DFT results

* spinel CuRh₂Se₄: DFT (PBEsol) electronic density of states near the Fermi level (within about 0.4 eV) 0.444 states/eV per atom
* Co1 Pd6 Si7 in No. 123: DFT (r2SCAN) electronic density of states near the Fermi level (within about 0.4 eV) 0.388 states/eV per atom
* Ag1 Cr6 Se8 in No. 148: DFT (PBEsol) electronic density of states near the Fermi level (within about 0.4 eV) 0.679 states/eV per atom
* Ir2RhS8 in P-1: DFT (r2SCAN) electronic density of states near the Fermi level (within about 0.4 eV) 0.319 states/eV per atom
* Ga6N3As2Sb in Cm: optB88-vdW electronic density of states near the Fermi level (within about 0.4 eV) 0.081 states/eV per atom
* C1 N2 Zr3 in No. 194: DFT (PBEsol) electronic density of states near the Fermi level (within about 0.4 eV) 0.259 states/eV per atom, energy relative to the P6̄m2 ordering -4.220 meV per atom
* Sn4S4SeTe3 in P3m1, -1% biaxial strain in the (0001) plane: HSE06+D3(BJ) electronic density of states near the Fermi level (within about 0.4 eV) 0.187 states/eV per atom
* Zr5Se8Te2 in P3m1: DFT (LDA) electronic density of states near the Fermi level (within about 0.4 eV) 0.244 states/eV per atom